First-principles data

According to r2SCAN+rVV10, Mn_Li in lithium osmium chloride Li₂OsCl₆ (space group R3̄, no. 148) (1 out of 8) has a DOS near E_F (about ±0.4 eV) of 0.302 states/eV per atom, a spin polarization near E_F of -93.89 %, a total spin magnetic moment of the cell of 12 μ_B and a max. atomic spin moment m_s of 4.551 μ_B.
According to r2SCAN+SOC, v_Mg⁰ (site 1 of 2) in intermetallic Mg₂HfZrRh₄ (space group P4/mmm, no. 123) (32-atom supercell) has a DOS near E_F (about ±0.4 eV) of 0.278 states/eV per atom.
At the PBEsol level, v_Sn⁰ in intermetallic RhPtPdSn (space group Pmmm, no. 47) (32-atom supercell) shows a DOS near E_F (about ±0.4 eV) of 0.892 states/eV per atom.
At the PBEsol level, Hg_In in φ-AgIn₂ (1 out of 16) shows a DOS near E_F (about ±0.4 eV) of 0.365 states/eV per atom.
At the HSE06 level, Bi_Sn in intermetallic Sr₅Pd₂Sn (space group Fmmm, no. 69) (1 out of 4) shows a DOS near E_F (about ±0.4 eV) of 0.512 states/eV per atom.
At the r2SCAN level, a neutral Ti vacancy in TiCu2Sb (space group P4/mmm) (32-atom cell) shows a DOS near E_F (about ±0.4 eV) of 0.500 states/eV per atom.
At the PBEsol+D3(BJ) level, rock-salt ScS (space group Fm-3m) shows a DOS near E_F (about ±0.4 eV) of 0.483 states/eV per atom.
At the r2SCAN+D3(BJ)-ATM level, the titanium vanadium aluminum nitride Ti₅V₃Al₂N₆ (space group P3m1, no. 156) shows a DOS near E_F (about ±0.4 eV) of 0.517 states/eV per atom.
At the AM05 level, intermetallic Sr₂PdZnAl₆ (space group R3̄, no. 148) shows a DOS near E_F (about ±0.4 eV) of 0.294 states/eV per atom.
According to r2SCAN, WMoSiGe3 (space group Amm2) has a DOS near E_F (about ±0.4 eV) of 0.178 states/eV per atom.
At the LDA level, Cr5S8 (space group C2/m) (remark: not the ground state) shows a DOS near E_F (about ±0.4 eV) of 0.432 states/eV per atom, a spin polarization near E_F of 90.84 % and a max. atomic spin moment m_s of 3.250 μ_B.
According to N12, Be substituting for Ge in Fe3Ge (space group Pm-3m) (1 in 8) has a DOS near E_F (about ±0.4 eV) of 0.857 states/eV per atom, a spin polarization near E_F of -48.10 %, a total spin magnetic moment of the cell of 51.13 μ_B and a max. atomic spin moment m_s of 2.173 μ_B.